According to RPBE, the Σ51 (551)[1-10] symmetric tilt grain boundary in bcc W (remark: the same calculation in r2SCAN missed its lab check; may depend on the cell's size) has an excess energy of the grain boundary per unit area of 2.104 J/m².

At the scalar-relativistic MP2 level, a free pair of neutral potassium atoms (lowest-energy state found, zero impact parameter, as a function of c.m. collision energy) (remark: not checked against measurements) shows a classical turning point at 1000 eV of 0.4687 Å and a classical turning point at 3000 eV of 0.3038 Å.

At the r2SCAN + one-dimensional multiphonon theory with HSE06 coupling level, W on the Zr site in monoclinic zirconia (P2$_{1}$/c, No. 14) (spin-polarized, total moment 0 μB at charge state +2 and 1 μB at charge state +1) (remark: from an extrapolated curve; other routes probably dominate; such values missed their lab check badly, and real capture can be far faster) shows an electron capture cross section by direct multiphonon emission at 300 K for the defect in charge state +2 of 3.8e-16 cm².

At the LDA on r2SCAN+rVV10 geometries level, a free-standing (001) film of 6 cation layers cut from polar orthorhombic (Pca21) Hf0.5Zr0.5O2 (polar axis c, Hf and Zr in alternate planes, 1×2 cell, with 2 × (OH⁻ added on the positive face and H⁺ added on the negative face), doped with 1 La for Hf and 1 interstitial H per 53 Å² cell, dopants in the outermost cation layer at the polarization's negative face) (remark: not checked against measurements; sensitive to the arrangement of H) shows a vacuum-level offset of the doped film minus that of the undoped film (positively polarized surface relative to negatively polarized surface) of 0.48 eV.

At the rev-vdW-DF2 level, the surface dissociation step AlH$_{3}$* + * → AlH$_{2}$* + H* on Al/Rh-terminated RhAl(110) (remark: this method puts whole depositions too far uphill) shows a ΔE$_{r}$ (each adsorbed species calculated separately) of -0.12 eV.

According to HSE06, near-interfacial nitrogen vacancy in the Si$_{3}$N$_{4}$/Si(001) system (0.2 Å deep in the a-Si$_{3}$N$_{4}$ layer measured from interface 2, bonded to 3 Si) (remark: one site in one model; a nearby site is lower; a lower state of another sort isn't counted; this method missed its lab check) has a U_eff = E(q+1) + E(q−1) − 2E(q) at q = +2 of -0.08 eV, a U_eff = E(q+1) + E(q−1) − 2E(q) at q = +1 of 0.64 eV and a U_eff = E(q+1) + E(q−1) − 2E(q) at q = 0 of 0.08 eV.

According to harmonic transition-state theory on optB88-vdW//rev-vdW-DF2, the reaction CNC(CH3)NCHO* → CHNC(CH3)NC* + O* on Ir(111) (remark: the same calculation in rev-vdW-DF2 missed its lab check on barriers) has a log10(k$_{1}$/s⁻¹), forward step, T = 200 °C of 2.0, a log10(k$_{1}$/s⁻¹), forward step, T = 300 °C of 3.9, a log10(k$_{1}$/s⁻¹), forward step, T = 400 °C of 5.2 and a 300 °C reverse rate constant per site at unit coverages, log10(k/s⁻¹) of 5.2.

At the B2GP-PLYP-D3(BJ)//ωB97X-D3(BJ) level, the gas-phase dissociative electron attachment e⁻ + CF2=CFCH=CH2 → CH2CHCFCF + F⁻ (parent molecule: 1,1,2-trifluoro-1,3-butadiene) (remark: not checked against measurements) shows a thermodynamic threshold energy at 0 K of 2.12 eV.